Calculated properties

Q: What does r2SCAN+U give for CrLi4O12W3 [P1]?
A: The principal component of the electric field gradient at the chromium site is 1.43 ×10²¹ V/m², the (V_xx − V_yy)/V_zz at the Cr site is 0.31, the absolute value of eQV_zz/h at the chromium nucleus is 5.19 MHz and the highest ν_NQR(Cr) is 2.64 MHz.

Q: What does r²SCAN give for Rh3Sc2Ta [Cmmm]?
A: The Ta–Rh nearest-neighbor distance is 2.68 Å and the Sc–Rh nearest-neighbor distance is 2.78 Å.

Q: What does r²SCAN give for C14 Laves phase DyMg2 [P63/mmc]?
A: The worst-axis ρ_0λ is 18.4 ×10⁻¹⁶ Ω m².

Task: estimate the r2SCAN+rVV10 result for Br2OPa [R3m].
Answer: occupation n_6d per Pa atom 1.7, mean energy of the filled protactinium 6d states measured from the Fermi level -5.59 eV, occupation n_5f per Pa atom 1.7, mean energy of the filled protactinium 5f states measured from the Fermi level -2.56 eV, occupation n_2p per O atom 4.5 and mean energy of the filled oxygen 2p states measured from the Fermi level -5.93 eV

Task: estimate the r²SCAN result for Al4CoNiSc2 [Amm2].
Answer: real permittivity ε′ at 633 nm -0.84 and imaginary part of the dielectric function at 633 nm 20

Q: What does r²SCAN give for C2MoW [Pmm2]?
A: The heat of formation is -0.17 eV/atom.

Q: What does r²SCAN give for Hf5Sn4 [P6_3/mcm]?
A: The Bader partial charge averaged over Hf sites is 1.09 e and the Bader partial charge averaged over Sn sites is -1.36 e.

Task: estimate the r²SCAN result for Ni4Y3Zn4 [Immm].
Answer: optical reflectivity R at 450 nm 61 %, optical reflectivity R at 550 nm 64 %, optical reflectivity R at 633 nm 63 % and optical reflectivity R at 650 nm 64 %

Task: estimate the r²SCAN result for Fe5Hf4V [P4/mmm].
Answer: perceptual lightness L* 76, a* 0.00, color parameter b* 2 and chroma in the CIE L*a*b* colour space 2

Task: estimate the r²SCAN result for NiRuSc2 [P4/mmm].
Answer: shear modulus of elasticity 65.1 GPa, E 168 GPa, Poisson's ratio 0.29, mass per unit volume 6.51 g/cm³, modulus of hydrostatic compression 136 GPa and universal elastic anisotropy index 0.08

Q: What does r2SCAN+rVV10 give for Ag6BiBr12 [R-3]?
A: The worst-axis ρ_0λ is 713 ×10⁻¹⁶ Ω m².

Task: estimate the r2SCAN+U result for AgF6NiPd [P4_2nm].
Answer: ω_p 0.68 eV, √⟨v_F²⟩ 1.09 ×10⁵ m/s, ρλ 124 ×10⁻¹⁶ Ω m², smallest intraband plasma frequency 0.16 eV, plasma frequency along the direction where it is highest 0.82 eV and best-axis ρλ 84.5 ×10⁻¹⁶ Ω m²

Q: What does HSE06 give for Tl3Co2F7 [C2]?
A: The theoretical lowest direct bandgap is 4.30 eV and the theoretical E_g (with SOC) is 4.14 eV.

Q: What does r²SCAN give for Ag3HfSc4 [P4/mmm]?
A: The shear modulus of elasticity is 34.9 GPa, the E is 92.0 GPa, the Poisson's ratio is 0.32, the mass per unit volume is 6.82 g/cm³, the modulus of hydrostatic compression is 84.6 GPa and the universal elastic anisotropy index is 0.77.

Task: estimate the r²SCAN result for CaIrRhSn2 [P4/nmm].
Answer: occupation n_5p per Sn atom 2.8 and mean energy of the filled tin 5p states measured from the Fermi level -3.46 eV

Q: What does r²SCAN give for Rb2SnSi3O9 [P63/m]?
A: The Bader partial charge averaged over Rb sites is 0.89 e, the Bader partial charge averaged over Sn sites is 2.74 e, the Bader partial charge averaged over Si sites is 3.33 e and the Bader partial charge averaged over O sites is -1.61 e.